compound, symmetry, case, method, "ρ_acoustic/ρ_total for holes, to the nearest 5% [%]", density of states effective mass m*_d of holes from HSE06 bands [m₀]
Al2GeTe, I-42d, carriers: holes, "PBEsol, with HSE06's band energies", 5, 0.38